DFT results

At the MACE-MPA-0 (machine-learned potential) level, Fe2CoNiB4 (Pm) shows a shear modulus (Hill average) of 124.9 GPa, a Young's modulus (Hill average) of 322.2 GPa, a Poisson's ratio (Hill average) of 0.290, a longitudinal speed of sound in a polycrystal of 7.642 km/s, a transverse speed of sound in a polycrystal of 4.157 km/s and an elastic Debye temperature of 695.3 K.
According to PET-OMat-S (machine-learned potential), W2Ni (I4/mmm) has a shear modulus (Hill average) of 57.70 GPa, a Young's modulus (Hill average) of 160.8 GPa, an elastic constant C11 of 287.1 GPa, an elastic constant C12 of 248.2 GPa, an elastic constant C13 of 202.9 GPa and an elastic constant C33 of 392.9 GPa.
According to MEAM (force field), L10 FeNi (P4/mmm) has a shear modulus (Hill average) of 70.91 GPa, a Young's modulus (Hill average) of 188.0 GPa, an elastic constant C11 of 333.0 GPa, an elastic constant C12 of 90.92 GPa, an elastic constant C13 of 111.0 GPa and an elastic constant C33 of 325.6 GPa.
At the PET-OMat-S (machine-learned potential) level, W6GaAl (Pm-3) shows a shear modulus (Hill average) of 115.8 GPa, a Young's modulus (Hill average) of 301.2 GPa, an elastic constant C11 of 472.1 GPa, an elastic constant C12 of 141.3 GPa and an elastic constant C44 of 90.95 GPa.
At the rigid-ion Morse (force field) level, ordered Mg0.75Zn0.25O (Cmmm) shows a shear modulus (Hill average) of 103.6 GPa, a Young's modulus (Hill average) of 259.1 GPa and an energy relative to the Pm-3m structure of -1.14 meV/atom.
At the MACE-MPA-0+D3(BJ) (machine-learned potential) level, Sc2LuAlO6 (P-6m2) shows a shear modulus (Hill average) of 67.34 GPa, a Young's modulus (Hill average) of 178.2 GPa, an elastic constant C11 of 258.6 GPa, an elastic constant C12 of 167.3 GPa, an elastic constant C13 of 107.2 GPa and an elastic constant C33 of 242.7 GPa.
According to SevenNet-0 (machine-learned potential), Ca2PbH6 (P-3m1) has a shear modulus (Hill average) of 23.26 GPa, a Young's modulus (Hill average) of 60.28 GPa, an elastic constant C11 of 85.41 GPa, an elastic constant C12 of 35.58 GPa, an elastic constant C13 of 33.25 GPa and an elastic constant C33 of 70.08 GPa.
At the PET-OMat-S (machine-learned potential) level, CuFeSeTe (R3m) shows a shear modulus (Hill average) of 24.59 GPa, a Young's modulus (Hill average) of 65.53 GPa, an elastic constant C11 of 92.38 GPa, an elastic constant C12 of 35.32 GPa, an elastic constant C13 of 59.22 GPa and an elastic constant C33 of 110.6 GPa.
According to PBE+D3(BJ), Mg2AsCl (P3m1) has a shear modulus (Hill average) of 18.99 GPa, a Young's modulus (Hill average) of 50.65 GPa, an elastic constant C11 of 90.47 GPa, an elastic constant C12 of 36.66 GPa and an elastic constant C13 of 26.63 GPa.
At the PBE+D3 level, In4GaP3As2 (R3m) (remark: doubtful) shows a shear modulus (Hill average) of 28.34 GPa, a Young's modulus (Hill average) of 73.24 GPa, an elastic constant C11 of 99.44 GPa, an elastic constant C12 of 41.64 GPa, an elastic constant C13 of 32.59 GPa and an elastic constant C33 of 115.8 GPa.
According to PET-MAD-S 1.6 (machine-learned potential), InAlP2 (P3m1) has a shear modulus (Hill average) of 36.51 GPa, a Young's modulus (Hill average) of 93.73 GPa, an elastic constant C11 of 124.4 GPa, an elastic constant C12 of 53.39 GPa, an elastic constant C13 of 35.35 GPa and an elastic constant C33 of 152.9 GPa.
At the PET-OMat-S (machine-learned potential) level, ordered KI0.5Br0.5 (P4/mmm) shows a shear modulus (Hill average) of 6.35 GPa, a Young's modulus (Hill average) of 16.10 GPa, an elastic constant C11 of 19.58 GPa, an elastic constant C12 of 10.79 GPa, an elastic constant C13 of 4.28 GPa and an elastic constant C33 of 26.21 GPa.
At the LDA level, SbTe (P-3m1) shows a shear modulus (Hill average) of 29.07 GPa, a Young's modulus (Hill average) of 71.83 GPa, an elastic constant C11 of 89.58 GPa, an elastic constant C12 of 23.70 GPa, an elastic constant C13 of 31.42 GPa and an elastic constant C33 of 59.52 GPa.
According to PET-OMAD-S+D3(BJ) (machine-learned potential), Zr2SiN4 (I-42d) has a shear modulus (Hill average) of 80.44 GPa, a Young's modulus (Hill average) of 210.9 GPa, an elastic constant C11 of 270.0 GPa, an elastic constant C12 of 143.0 GPa, an elastic constant C13 of 131.4 GPa and an elastic constant C33 of 323.2 GPa.
According to SevenNet-0 (machine-learned potential), MgCd2ZnSe4 (R3m) has a shear modulus (Hill average) of 16.54 GPa, a Young's modulus (Hill average) of 44.41 GPa, an elastic constant C11 of 73.39 GPa, an elastic constant C12 of 35.42 GPa, an elastic constant C13 of 31.47 GPa and an elastic constant C33 of 79.65 GPa.
At the LDA level, zinc dichloride (R-3m) shows a shear modulus (Hill average) of 14.06 GPa, a Young's modulus (Hill average) of 36.25 GPa, an elastic constant C11 of 89.35 GPa, an elastic constant C12 of 33.48 GPa and an elastic constant C13 of 10.04 GPa.